First-principles data

Calculations on ScPd2Sb in I4/mmm with DFT-PBEsol yield a heat of formation of -0.86 eV atom⁻¹.
Calculations on CsCl-type RhMn with r2SCAN+SOC yield an electronic density of states near the Fermi level (within about 0.2 eV) of 0.854 states/eV per atom, a largest atomic spin magnetic moment of 3.718 μB and a maximum absolute local orbital moment of 0.017 μB. When RhMn (tetragonal CuAu (L1_0) type, P4/mmm) is measured, the ordered moment is 2.3 μB (for Mn, 77 K, neutron diffraction).
With PET-MAD-S 1.6 (machine-learned potential), we obtain for CaSnZnSb2 in Cmc21 (remark: doubtful: it relaxed to a cell whose proportions differ from the given one's by over 8%) a shear modulus (VRH average) of 18.71 GPa, an aggregate Young's modulus Y (VRH) of 48.48 GPa, a polycrystalline Poisson's ratio ν (Hill average) of 0.296, a v_L (polycrystal) of 3.408 km s⁻¹, a v_t (polycrystal) of 1.835 km s⁻¹ and a Θ_D (elastic) of 201.0 K.
With DFT-PBEsol, we obtain for Rh2O3(II)-type gallium oxide (+1% biaxial strain in the (010) plane) (remark: without LO-TO splitting) a top zone-centre optical mode of 691 cm⁻¹. When unstrained Ga2O3 (β, C2/m) is measured, the highest zone-centre phonon is 772 cm⁻¹ (298 K, Ag(10), highest Raman-active mode).
With PET-OMat-S (machine-learned potential), we obtain for ScPd2Zn in P4/mmm a bulk modulus B of 119 GPa.
With sX-LDA, we obtain for Ga4NP2Bi in Pmm2 a calculated band gap of 0.00 eV.
Calculations on ScHfSn in P4/nmm with HSEsol+SOC yield an atomic volume of 22.7 A^3/atom.
With DFT-HSE06, we obtain for Co2PtPdSi2 in P4mm (+2.25% uniaxial strain along [110]) a calculated band gap of 0.00 eV.
Calculations on NaLaAuSb in F-43m with HSEsol yield a calculated band gap of 0.38 eV.
Calculations on Y6In3PN2 in C2/m (on the lattice of Sc6In3PN2) with DFT-HSE06 yield an electronic density of states near the Fermi level (within about 0.4 eV) of 0.325 states/eV per atom.
Calculations on ordered Ca2PCl0.5I0.5 in R-3m with DFT-r2SCAN yield a total (electronic + ionic) dielectric constant of 12.4.
Calculations on ordered CoPSe0.5S0.5 in P2_1 with DFT (LDA) (remark: doubtful: it includes the strain energy of another functional's geometry) yield a CoPS–CoPSe mixing energy (P213 endmembers as reference) of 17.04 meV per atom.